r²SCAN on HSE06 geometries run on α-Al2O3 [R-3c], interstitial O, charge -1, spin 1/2, about C2 symmetry, nucleus: Al with 6 O at 1.84 to 2.06 Å, 1.84 Å from the atom with the most spin, mean of 2 alike (remark: this charge is never the stable one; the isotropic part lacks core polarization) finished: isotropic component of the aluminum-27 hyperfine interaction = -13.1 MHz, ²⁷Al anisotropic hyperfine constant b (A∥ = a + 2b) = 0.68 MHz